We ran DFT-r2SCAN on a N-on-S substitution (NS) in 2H-tungsten(IV) sulfide [P6_3/mmc, #194] (2H polytype, at the measured lattice, charge -1, C3v symmetry, local vibrational mode: the highest of 3) and found that its harmonic frequency ω is 602 1/cm and its harmonic vibrational frequency with the defect's ¹⁴N replaced by ¹⁵N is 584 1/cm.